Compound	Symmetry	System	Theory	Result	experiment
tetragonal FeMnNi5Pd	P4/mmm	-	DFT-PBEsol	lattice parameter a 3.584 Å; c lattice constant 7.091 Å; theoretical density 9.308 g/cm3; mean NN distance 2.500 Å	-
monoclinic Pb2SeTe	Pm	(010) biaxial strain, ε = -3%	DFT-r2SCAN	lattice parameter a 7.555 Å; unit cell dimension b 4.587 Å; c lattice constant 10.74 Å; theoretical density 8.308 g/cm3; mean NN distance 3.066 Å; minimum first-shell distance around Se 2.995 Å	-
rhombohedral Al2LaO6Y	R32	-	DFT-PBE	lattice parameter a 5.362 Å; c lattice constant 13.00 Å; theoretical density 5.813 g/cm3; mean NN distance 2.003 Å; minimum first-shell distance around Al 1.907 Å; maximum distance from Al to its first-shell neighbors 1.932 Å	-
orthorhombic AlAu	Cmmm	-	DFT-r2SCAN	lattice parameter a 4.464 Å; unit cell dimension b 5.407 Å; c lattice constant 2.811 Å; theoretical density 10.96 g/cm3; mean NN distance 2.638 Å; minimum Au–neighbor distance d_min 2.638 Å	AlAu (monoclinic B31, P21/m): density = 10.7 g/cm³
WMoP2I2	Pmc21	-	r2SCAN+D3(BJ)	lattice parameter a 3.434 Å; unit cell dimension b 12.69 Å; c lattice constant 6.182 Å; theoretical density 7.341 g/cm3; mean NN distance 2.523 Å; minimum first-shell distance around W 2.418 Å	-
rhombohedral GeSi4	R3m	-	DFT-PBEsol	lattice parameter a 3.873 Å; c lattice constant 47.41 Å; theoretical density 2.993 g/cm3; mean NN distance 2.362 Å; minimum first-shell distance around Si 2.349 Å; maximum distance from Si to its first-shell neighbors 2.402 Å	-
Sb2Te3 (antimony telluride)	-	isolated sheet	DFT-PBE	lattice parameter a 4.312 Å; mean NN distance 3.054 Å; thickness between the outermost atoms 7.409 Å	-
hexagonal N2NbRu	P-6	at 4.5 GPa	DFT-PBEsol	lattice parameter a 5.089 Å; c lattice constant 5.686 Å; theoretical density 8.673 g/cm3; mean NN distance 2.005 Å; minimum first-shell distance around Nb 2.119 Å; maximum distance from Nb to its first-shell neighbors 2.144 Å	-